Simulation summary

Crystal; Space group; System; Method; Remark; Result
vacancy-compensated Sr-doped Pca2₁ ZrO₂, Sr on 9.38% of cation sites and vacancies on 4.69% of O sites; -; zero stress, single Zr₂₉Sr₃O₆₁ SQS, single domain, axis 1 ∥ long axis, axis 3 ∥ P (fluorite reference); PBEsol; not checked against measurements; "piezoelectric strain constant d33 -4.4 pm/V; piezoelectric strain constant d31 5.4 pm/V; piezoelectric strain constant d32 -3.6 pm/V; piezoelectric strain constant d15 7.1 pm/V; piezoelectric strain constant d24 13.1 pm/V; d33,f piezo coefficient of a clamped thin film (c-axis direction) -3.77 pm/V"
amorphous In-Zn oxide (In:Zn = 1:2); -; "In atom (neighbours O at 2.11, 2.14, 2.14, 2.17 and 2.27 Å; H at 2.18 Å; nearest metal Zn at 3.03 Å; 2.18 Å from the defect) at interstitial H (charge 0; as H on metal; nearest metals Zn at 1.7 Å, In at 2.2 Å, Zn at 2.3 Å, Zn at 2.7 Å and In at 3.2 Å)"; HSE06 on r2SCAN geometries; "a learned potential made the glass; the structure isn't a minimum in HSE06; this method's Ga and In couplings were 30 to 70% too small in two measured radicals; the isotropic part lacks core polarization; this form is never the stable one in HSE06"; "¹¹⁵In Fermi contact hyperfine coupling -188 MHz; smallest-magnitude principal value of the ¹¹⁵In hyperfine tensor -179 MHz; ¹¹⁵In HFCC (intermediate-magnitude principal component) -191 MHz; largest-magnitude principal value of the ¹¹⁵In hyperfine tensor -193 MHz"
Sr2Pd3P3; Immm; r2SCAN structure, axes a < b < c; r2SCAN + Boltzmann transport with a constant mean free path; not checked against measurements; "transverse orbital magnetoresistance Δρ/ρ at Bλ = 100 T nm (averaged over three axes) 4.6 %; transverse orbital magnetoresistance Δρ/ρ at Bλ = 1000 T nm (averaged over three axes) 100 %; relative resistivity change from orbital motion in a longitudinal magnetic field, averaged over three axes at Bℓ = 100 T nm 1.7 %; relative resistivity change from orbital motion in a longitudinal magnetic field, averaged over three axes at Bℓ = 1000 T nm 30 %"
amorphous indium-gallium oxide (3:1 In:Ga); -; O atom (bonded to 3 In at 2.02 to 2.18 Å), undefected host, quenched structure no. 1; LAK on r2SCAN geometries; "such values missed their lab check; a learned potential made the glass"; oxygen-17 quadrupolar coupling C_Q 4.16 MHz
amorphous SiO₂ film surface with an areal OH density of 4.1/nm²; -; "reaction O-H* + Mo(cht)(CO)3 → O-Mo(CO)3(cht·H)* (Mo(cht)(CO)3 = tricarbonyl(cycloheptatriene)molybdenum) at a full inhibitor layer of trimethoxy(propyl)silane (bound by Si(nPr)(OMe)3 + H* → SiC5H13O2* + CH4O; 2.8 per nm²), less one molecule per cell,, 10 Pa gas pressure, 1.45 nm² cell"; transition-state theory on rev-vdW-DF2//r2SCAN+rVV10; "not checked against measurements; an unconfirmed saddle; one patch of a glass that a learned potential made; the slab has a lower form; with estimated vibrations"; log10 of the rate constant from the adsorbed state in s⁻¹ at 250 °C -1.0
a-InGaZnO₄; -; "O atom (bonded to 2 In, 1 Ga and 1 Zn; 3.69 Å from the defect) at an O vacancy holding one H (charge +1; as H on metal; the missing O was bonded to 1 In and 2 Ga; nearest metals Ga at 1.9 Å, Ga at 2.1 Å, In at 2.3 Å, Zn at 2.8 Å and Zn at 3.1 Å)"; LAK on r2SCAN geometries; "such values missed their lab check; a learned potential made the glass; includes a lasting rearrangement of the glass"; oxygen-17 quadrupolar coupling C_Q 4.53 MHz
NbAl₃; I4/mmm; nickel atom occupying a niobium lattice site (NiNb), D0_22 structure; r2SCAN; not checked against measurements; "E_f − E_f,min for Ni sites, Al-rich limit bounded by zero native defect formation energy 0.00 eV; E_f − E_f,min for Ni sites, Nb-rich limit bounded by zero native defect formation energy 2.44 eV; ΔEf relative to the most stable Ni site (midpoint chemical potentials) 0.25 eV"
bare Pt(111); -; "tricarbonyl(trimethylenemethane)ruthenium adsorbed on a full inhibitor layer of (dimethylamino)trimethylsilane (bound by SiMe3(NMe2) → SiC5H14N* + ½ H2; 1.8 per nm²), 1.67 nm² cell"; rev-vdW-DF2//r2SCAN+rVV10; "not checked against measurements; it binds more strongly between the inhibitors"; energy of molecular adsorption, with negative values meaning bound -0.43 eV
bare TiN(100) surface; -; "reaction SiMe2(tBu)(NMe2) → C8H20NSi* + H* (by C-H scission, on the surface's metal atoms; SiMe2(tBu)(NMe2) = (tert-butyl)(dimethylamino)dimethylsilane), 10 Pa gas pressure, 1.16 nm² cell"; transition-state theory on r2SCAN+rVV10; "this method missed its lab check on sticking probabilities; with estimated vibrations"; "Arrhenius activation energy of the reaction from the adsorbed state at 250 °C 1.67 eV; base-10 logarithm of the Arrhenius A factor for reaction from the adsorbed precursor state in s⁻¹ at 250 °C 12.7; log10 of the rate constant from the adsorbed state in s⁻¹ at 250 °C -3.4; log kb (base 10, backward reaction, s⁻¹) at 250 °C 1.2; log10 of the reaction probability per impingement at T = 250 °C -13.4"
SiH₃(NiPr₂) on a (2×1)-O overlayer at threefold hollows on Mo(110), θ_O = 1/2 ML; -; non-dissociative adsorption, θ = 0.89 nm⁻²; r2SCAN+rVV10; at best metastable, as a reacted form is lower in r2SCAN+rVV10; "deformation energy of the surface 0.09 eV; adsorbate strain energy (distortion/interaction analysis) 0.19 eV; interaction energy of the deformed adsorbate and surface -1.43 eV; nonlocal dispersion contribution to the adsorption energy -0.57 eV"
reaction Rh(acac)(cod)* + O* → Rh(cyclo[CH2CH2CHCHCH2CHCHCH])(acac)* + OH* on Rh(211); -; acac: acetylacetonate, cod: 1,5-cyclooctadiene; harmonic transition-state theory on RPBE//rev-vdW-DF2; further bonds break past the saddle; "log10 of the site-normalized forward rate constant in s⁻¹ at unit coverages, 200 °C -1.1; log10 of the site-normalized forward rate constant in s⁻¹ at unit coverages, 300 °C 1.4; log10 of the site-normalized forward rate constant in s⁻¹ at unit coverages, 400 °C 3.1; log10 of the backward rate constant in site⁻¹ s⁻¹ at 300 °C and unit coverages -11.1"
polar orthorhombic (Pca21) Hf0.5Zr0.5O2 with Al on 6.25% of the cation sites, Ga on 6.25% of the cation sites and compensating vacancies on 3.12% of the O sites; -; stress-free, one quasi-random Hf14Zr14Al2Ga2O62 cell, single domain, axis 1 the long one and 3 along the polarization as counted from fluorite; HSE06; "not checked against measurements; the polar phase is strongly distorted"; "elastic stiffness constant C44 68 GPa; elastic stiffness constant C55 44 GPa; elastic stiffness constant C66 77 GPa"
ScAl7N8; Cm; P on N's site, an ordered alloy, on the 2a site with 4 Al neighbours at a mean 1.94 Å; DD-RSH-CAM; -; FWHM at 300 K of the luminescence from electron capture by a centre of charge +1 0.61 eV
amorphous gallium-zinc oxide (1:1 Ga:Zn); -; "O atom (bonded to 2 Ga and 2 Zn; to 2 Ga and 1 Zn without the defect; 2.50 Å from the defect) at an O vacancy holding one H (charge -1; as H on metal; the missing O was bonded to 1 Ga and 3 Zn; nearest metals Ga at 1.5 Å, Zn at 1.7 Å, Zn at 1.8 Å, Zn at 2.0 Å and Ga at 3.3 Å)"; r2SCAN; "not checked against measurements; a learned potential made the glass; metals trap two of the electrons, and in HSE06 such forms are almost never as stable as charge +1; without the cell's charged background, about 0.2 eV higher per unit of positive charge; with the core hole its sign may differ"; "initial-state O 1s core-level binding energy shift relative to the O average in the defect-free film -0.01 eV; O 1s binding energy shift without final-state effects, relative to the same atom in the absence of the defect 0.16 eV"
initially clean Ru(0001) after adsorption of 5.3 F atoms per nm²; -; reaction HF(g) → F(surface) + 1/2 H2(g), cell area 0.76 nm²; RPBE//r2SCAN+rVV10; r2SCAN+rVV10 missed its lab check; average ΔE of reaction over the coverage range from zero to the present coverage -0.01 eV
amorphous InGaZnO_x (In/Ga/Zn molar ratio 1/3/2); -; "O atom (neighbours Ga at 1.83 Å (which has 3 O), Zn at 1.95 Å (4 O), In at 2.16 Å (5 O); 3.12 Å from the defect) at an O vacancy (charge +1; the missing O was bonded to 2 Ga and 1 Zn; nearest metals Ga at 1.9 Å, Zn at 2.0 Å, Ga at 2.2 Å, Ga at 3.7 Å and Zn at 3.9 Å)"; HSE06 on r2SCAN geometries; "not checked against measurements; a learned potential made the glass; this form is never the stable one in HSE06"; "Fermi contact coupling A_iso of ¹⁷O -31.4 MHz; principal value of A(¹⁷O) with the smallest magnitude -19.4 MHz; intermediate-magnitude principal component of the oxygen-17 hyperfine interaction -20.0 MHz; oxygen-17 principal hyperfine parameter A of largest magnitude -54.7 MHz"
SiH₃I* → SiH₃* + I* on Si-terminated C54-TiSi₂(111) (15.4 preadsorbed Si/nm²); -; A = 1.36 nm²; harmonic transition-state theory on optB88-vdW//rev-vdW-DF2; "the same calculation in rev-vdW-DF2 missed its lab check on clean surfaces' barriers; the surface itself rearranges; the layer rearranges into a lower form than its reference; the layer is metastable"; log10 of the backward rate constant in site⁻¹ s⁻¹ at 300 °C and unit coverages -6.4
gas-phase reaction cyclo[C(CH(CH3)2)CH2CH2C(CH3)CHCH] → cyclo[C(CH(CH3)2)CHCH2C(CH3)CHCH] + H; -; -; CCSD(T)//PBE0-D3(BJ); not checked against measurements; molar reaction enthalpy at 298 K 320.5 kJ/mol
Σ9 (221)[1-10] symmetric tilt grain boundary in CsCl-type RhAl; -; -; RPBE; not checked against measurements; grain boundary formation energy 1.317 J/m2
free-standing HfO₂ slab (parent phase: polar orthorhombic Pca21, orientation: (110), cation layers: 8); -; polar axis [001], NH occupying surface O sites at a coverage of 1 per 36 Å² on each face; one-shot HSE06 on r2SCAN+rVV10 orbitals and geometries; "this method missed its lab check; sensitive to the arrangement of H; the k-mesh can miss a band edge"; bulk-referenced ionization potential (average of the two surfaces) 6.91 eV
the aqueous cleavage of the Si-N bond of Si(NH2)F2-NH2 (a cluster model of silicon nitride) by water (helped by H3PO4); -; 3 further explicit waters, etchant at 1 mol/L, associative path; ωB97M-V/SMD//B3LYP-D4; this method missed its lab check; "Gibbs energy of the seventh transition state relative to the separated reactants (Si-N breaks, 25 °C) -29.9 kJ/mol; relative free energy of the product complex (PC) at 25 °C, with the sum of the isolated reactants set to zero -93.0 kJ/mol"
R-stacked bilayer H-MoTe₂ along the AbA BcB → AbA CaC sliding path; -; -1% in-plane biaxial strain, sites labeled bottom to top, uppercase for anions and lowercase for cations; LDA; the same calculation in r2SCAN+rVV10 missed its lab check; shear domain wall thickness in the FK model 3.25 nm
one HF molecule on free-standing monolayer h-BN with a ten-atom hole (two fused rings) whose 8 rim atoms each carry one H; -; the relaxed defect's two sides differ, and one is called the upper, at the transition state for passing through; r2SCAN+rVV10; -; "height of its centre of mass above the sheet's mid-plane 0.35 Å; radial distance of the mass center from the surface normal through the defect center 0.32 Å; acute angle between the line from the molecule's F to its H and the sheet's normal 87 degrees; molecular Bader charge -0.04 e; shortest distance from the molecule's H to the sheet's H 1.64 Å; shortest interatomic distance between the molecule's fluorine and the sheet's hydrogen 2.10 Å"
RP-type layered perovskite Sr₅Ti₄O₁₃; -; (001) film clamped to the lattice of SrMoO3, space group Cmc21, the ideal Ruddlesden-Popper cell's axes a ≤ b; LDA; not checked against measurements; "cell parameter a 3.919 Å; lattice parameter b 3.919 Å; c 34.999 Å; volume per f.u. 268.78 Å3; average bond angle at the anions bridging octahedra 171.5 deg"
gas-phase dissociation TaCl4(OtBu) → TaCl4 + OtBu; -; -; ωB97M-V//ωB97X-D3(BJ); not checked against measurements; ΔE_diss(0 K) 4.21 eV
vacancy-compensated Zn-doped Pca2₁ ZrO₂, Zn on 3.12% of cation sites and vacancies on 1.56% of O sites; -; unstressed, disorder represented by a single Zr₃₁ZnO₆₃ quasirandom cell; PBEsol; -; "mean strain-clamped static permittivity, electronic plus ionic 26.4; ε11^S (static, a = long axis) 22.3; low-frequency dielectric constant along [010], clamped cell 28.3; static k value along the polar c axis at fixed strain 28.5"
thermal Ir ALD on Ir(211) using (MeCp)Ir(COD) followed by O₃ and then H₂; -; doses: 10 Pa for 2 s then 100 Pa for 10 s then 100 Pa for 10 s, with 5 s purges, cod: 1,5-cyclooctadiene; a mean-field microkinetic model on optB88-vdW//rev-vdW-DF2 (worse than guessing on published processes); "this model missed its lab check; every site acts as a step edge in the model; the precursor already loosens a ligand as it lands; the model has no sink for the precursor's carbon, so any that stays limits growth; no growth of Ir, with solid C favoured; that may be false, as this functional puts deposition too far uphill"; net growth per cycle (GPC) of Ir at 100 °C 0.00 atoms/nm²
gas-phase dissociative ionization e⁻ + GaCl(NMe2) → GaCl⁺ + NMe2 + 2 e⁻; -; -; B2GP-PLYP-D3(BJ)//ωB97X-D3(BJ); not checked against measurements; thermochemical onset at 0 K 10.76 eV
AlNi; Pm-3m; Al substituting for Ni at the (110) antiphase boundary, 1/2[1-11] shift, after a sideways translation away from the ideal geometry; PBEsol on r2SCAN geometries; not checked against measurements; segregation energy at the site closest to the fault plane (negative = bound) -0.558 eV
2×1-reconstructed Si(001), otherwise H-terminated; -; "reaction C2H2(g) → C2H2* (addition to dangling bonds; one C atom bonds to each site) at the two atoms of one dimer (bare Ge and bare Ge), surface supercell of 2.36 nm²"; HSE06-D3(BJ)//r2SCAN+rVV10; not checked against measurements; "adsorption energy of the reactant before it reacts (negative values mean binding) -0.57 eV; energy of reaction, from isolated reactants to product -2.25 eV"
Al3Lu; Pm-3m; Lu vacancy; r2SCAN; -; Ω_rel (supercell size: 108 sites) -8.5 Å3
missing O atom near the interface of SiO₂ with 4H-SiC(11-20); -; a-SiO₂ side, 4.9 Å from interface 1, site with 2 Si nearest neighbors; r2SCAN; "one site in one model; a metastable level in HSE06; the same calculation in HSE06 missed its lab check"; +1/0 CTL referenced to the 4H-SiC VBM 0.31 eV